optB88-vdW//r2SCAN+rVV10 run on amorphous SiO2 surface bearing 4.1 OH groups per nm², reaction O-H* + Ru(dmbd)(CO)3 → O-Ru(CO)3(dmbd·H)* (Ru(dmbd)(CO)3 = tricarbonyl(2,3-dimethylbutadiene)ruthenium) at a full inhibitor layer of (dimethylamino)trimethylsilane (bound by SiMe3(NMe2) + H* → SiC3H9* + C2H7N; 2.8 per nm²), A = 1.45 nm² per cell (remark: not checked against measurements; one patch of a glass that a learned potential made; the slab has a lower form) finished: energy change of reaction from isolated reactants to adsorbed products = 1.07 eV
r2SCAN+rVV10//rev-vdW-DF2 run on reaction Mo(acac)3(g) + 3/4 (CH3)2NNH2(g) → Mo(s) + 3/4 CH3NCH2(g) + 45/8 C2H4(g) + 3 CO2(g) + 3/4 HCN(g), acac: acetylacetonate (remark: this method missed its lab check, putting depositions too far uphill) finished: reaction energy without zero-point or thermal corrections = 7.04 eV, reaction free energy ΔG(T = 200 °C, pi = 1 bar for each gas) = 0.16 eV, reaction free energy ΔG(T = 300 °C, pi = 1 bar for each gas) = -1.13 eV, reaction free energy ΔG(T = 400 °C, pi = 1 bar for each gas) = -2.41 eV
LDA on PBEsol geometries run on cubic Mo3Si in Pm-3n, random substitution of molybdenum by silicon, 12.0 defects per 100 lattice sites, i.e. 16% of the Mo sublattice finished: electronic density of states at the Fermi energy, N(EF) = 0.54 states/(eV atom)
RPBE on r2SCAN+rVV10 geometries run on MFM capacitor at V = 0 (film: Pca21 Hf0.5Zr0.5O2 (001), both electrodes: W (110)), 8 cation planes thick, ordered alloy, bcc W strained to fit the film, abrupt single-domain model, polarization counted from cubic fluorite, with 1/2 O removed and 1/2 N added for each outermost cation at its top interface (remark: not checked against measurements) finished: change in mean electron barrier of both interfaces on polarization reversal (Pup − P_down) = -0.39 eV, ΔE (Pup state minus P_down state) = 0.09 J m⁻²